DFT results

Q: What does rev-vdW-DF2 with spin-orbit coupling give for a 5-layer stack of BN in Ab Ca Bc Ca Ac stacking (sites lettered from the bottom, anions in capitals) (remark: not checked against measurements)?
A: The energy of the valence band top at K measured from the vacuum level above is -5.950 eV, the layer 1 contribution to the VBM (layers counted from the bottom) is 0.00 %, the layer 2 contribution to the VBM (layers counted from the bottom) is 0.00 %, the layer 3 contribution to the VBM (layers counted from the bottom) is 100 %, the layer 4 contribution to the VBM (layers counted from the bottom) is 0.00 % and the layer 5 contribution to the VBM (layers counted from the bottom) is 0.00 %.

Task: estimate the rev-vdW-DF2 with spin-orbit coupling result for 4-layer MoS2 with AbA CaC AcA CaC stacking (stacking listed bottom to top, anions in uppercase) (remark: not checked against measurements).
Answer: valence-band maximum (VBM) at Γ vs. vacuum above the slab -5.553 eV, layer 1 contribution to the VBM (layers counted from the bottom) 16 %, layer 2 contribution to the VBM (layers counted from the bottom) 44 %, layer 3 contribution to the VBM (layers counted from the bottom) 32 %, layer 4 contribution to the VBM (layers counted from the bottom) 7 % and CB edge position (0.53 of the way from the zone centre to K) vs. top vacuum level -4.583 eV

Q: What does rev-vdW-DF2 give for a 5-layer stack of WSe2 in AbA CaC AcA CbC BcB stacking (sites lettered from the bottom, anions in capitals) (remark: not checked against measurements)?
A: The valence band edge Ev relative to the vacuum above the top surface is -5.120 eV and the conduction band edge with respect to the vacuum level above the slab is -4.080 eV.

Q: What does rev-vdW-DF2 with spin-orbit coupling give for a 5-layer stack of WS2 in AbA BcB CbC AcA CaC stacking (stacking listed bottom to top, anions in uppercase) (remark: not checked against measurements)?
A: The valence-band maximum (VBM) at Γ vs. vacuum above the slab is -5.317 eV, the layer 1 contribution to the VBM (layers counted from the bottom) is 6 %, the layer 2 contribution to the VBM (layers counted from the bottom) is 32 %, the layer 3 contribution to the VBM (layers counted from the bottom) is 40 %, the layer 4 contribution to the VBM (layers counted from the bottom) is 19 % and the layer 5 contribution to the VBM (layers counted from the bottom) is 3 %.

Q: What does HSE06 on r²SCAN+rVV10 geometries give for parallel-stacked bilayer PtSe2 in the AbC BcA configuration (stacking listed bottom to top, anions in uppercase) (remark: not checked against measurements)?
A: The vacuum-aligned VBM (upper-side vacuum as zero, at 0.24 of the Γ-to-K path) is -5.738 eV, the layer 1 contribution to the VBM (layers counted from the bottom) is 50 %, the layer 2 contribution to the VBM (layers counted from the bottom) is 50 %, the EC − E_vac (vacuum above, CBM at k = Γ + 0.48(M − Γ)) is -4.371 eV, the fraction of the CBM probability density in layer 1 from the bottom is 50 % and the fraction of the CBM probability density in layer 2 from the bottom is 50 %.

Q: What does rev-vdW-DF2 give for a 4-layer stack of InSe in AbbA CaaC AccA CaaC stacking (stacking listed bottom to top, anions in uppercase) (remark: not checked against measurements)?
A: The valence band edge Ev relative to the vacuum above the top surface is -5.653 eV and the conduction band edge with respect to the vacuum level above the slab is -5.028 eV.

Q: What does r²SCAN+rVV10 give for monolayer α-In2Se3 (tetrahedral side down) atop monolayer α-In2Se3 (tetrahedral side up) in the AcBbA BcCaB arrangement (out-of-plane pressure of 4 GPa, stacking labeled bottom to top, anions in uppercase) (remark: not checked against measurements; a layer's own planes slip at some shifts, so it may keep its form only by symmetry)?
A: The top of the valence band at 0.30 of the distance from Γ to M referred to the vacuum level above is -6.783 eV, the layer 1 contribution to the VBM (layers counted from the bottom) is 18 %, the layer 2 contribution to the VBM (layers counted from the bottom) is 82 %, the energy of the conduction band bottom at the zone centre with the top-side vacuum level set to zero is -5.824 eV, the fraction of the CBM probability density in layer 1 from the bottom is 46 % and the fraction of the CBM probability density in layer 2 from the bottom is 55 %.

Q: What does rev-vdW-DF2 give for antiparallel bilayer HfSe2 with AbC AcB stacking (under +2% biaxial strain, stacking listed bottom to top, anions in uppercase) (remark: not checked against measurements)?
A: The valence band edge Ev relative to the vacuum above the top surface is -5.784 eV and the conduction band edge with respect to the vacuum level above the slab is -5.125 eV.

Task: estimate the HSE06 on r²SCAN+rVV10 geometries result for a 5-layer stack of MoSe2 in AbA BcB AbA BcB AbA stacking (sites lettered from the bottom, anions in capitals) (remark: not checked against measurements).
Answer: valence-band maximum (VBM) at Γ vs. vacuum above the slab -5.399 eV, layer 1 contribution to the VBM (layers counted from the bottom) 6 %, layer 2 contribution to the VBM (layers counted from the bottom) 27 %, layer 3 contribution to the VBM (layers counted from the bottom) 36 %, layer 4 contribution to the VBM (layers counted from the bottom) 27 % and layer 5 contribution to the VBM (layers counted from the bottom) 6 %

Task: estimate the DFT-LDA result for an AbA BaC-stacked antiparallel heterobilayer of PtS2 on H-MoTe2 (stacking sequence read from the bottom up, capital letters denote anions, lattice-matched by strain) (remark: not checked against measurements).
Answer: valence band edge Ev relative to the vacuum above the top surface -5.538 eV and conduction band edge with respect to the vacuum level above the slab -4.827 eV

Task: estimate the r²SCAN+rVV10 result for α-In2Se3-like monolayer Ga2Se3 (biaxial strain: +4%, starting geometry for relaxation: polar, metal coordination: 4 (bottom), 6 (top)) (remark: not checked against measurements; another form is lower than the polar one).
Answer: top of the valence band at 0.38 of the distance from Γ to M referred to the vacuum level above -6.627 eV and energy of the conduction band bottom at the zone centre with the top-side vacuum level set to zero -5.488 eV

Task: estimate the HSE06 on r²SCAN+rVV10 geometries result for a bilayer of WSSe (S-W-Se from the bottom) on MoSSe (S-Mo-Se from the bottom) in AbA CbC stacking (sites lettered from the bottom, anions in capitals, strained to a common lattice) (remark: not checked against measurements).
Answer: valence-band maximum (VBM) at Γ vs. vacuum above the slab -4.868 eV, layer 1 contribution to the VBM (layers counted from the bottom) 78 %, layer 2 contribution to the VBM (layers counted from the bottom) 22 %, CBM at K vs. vacuum (top surface) -3.260 eV, fraction of the CBM probability density in layer 1 from the bottom 0.00 % and fraction of the CBM probability density in layer 2 from the bottom 100 %

Q: What does optB86b-vdW give for an antiparallel bilayer of Bi2Se3 on InSe in AbbA BaCbA stacking (stacking sequence read from the bottom up, capital letters denote anions, lattice-matched by strain) (remark: not checked against measurements)?
A: The valence band edge Ev relative to the vacuum above the top surface is -5.762 eV and the conduction band edge with respect to the vacuum level above the slab is -5.013 eV.

Task: estimate the rev-vdW-DF2 with spin-orbit coupling result for MoSe2 (bottom)/MoSe2 (middle)/WSe2 (top) in AbA BaB AbA registry (stacking sequence read from the bottom up, capital letters denote anions, lattice-matched by strain) (remark: not checked against measurements).
Answer: energy of the valence band top at K measured from the vacuum level above -5.092 eV, layer 1 contribution to the VBM (layers counted from the bottom) 0.00 %, layer 2 contribution to the VBM (layers counted from the bottom) 2 %, layer 3 contribution to the VBM (layers counted from the bottom) 98 %, CB edge position (0.56 of the way from the zone centre to K) vs. top vacuum level -4.205 eV and fraction of the CBM probability density in layer 1 from the bottom 35 %

Q: What does rev-vdW-DF2 with spin-orbit coupling give for a 4-layer stack of H-MoTe2 in AbA BaB AbA BaB stacking (stacking listed bottom to top, anions in uppercase) (remark: not checked against measurements)?
A: The valence-band maximum (VBM) at Γ vs. vacuum above the slab is -4.945 eV, the layer 1 contribution to the VBM (layers counted from the bottom) is 10 %, the layer 2 contribution to the VBM (layers counted from the bottom) is 40 %, the layer 3 contribution to the VBM (layers counted from the bottom) is 40 %, the layer 4 contribution to the VBM (layers counted from the bottom) is 10 % and the CB edge position (0.60 of the way from the zone centre to K) vs. top vacuum level is -4.161 eV.

Task: estimate the rev-vdW-DF2 result for a bilayer of α-In2Se3-type In2S3 (fourfold side down) in AbBcA CaAbC stacking (sites lettered from the bottom, anions in capitals) (remark: not checked against measurements; rough, as the gap is nearly or fully closed; a layer's own planes slip at some shifts, so it may keep its form only by symmetry).
Answer: valence band edge Ev relative to the vacuum above the top surface -7.189 eV and conduction band edge with respect to the vacuum level above the slab -7.188 eV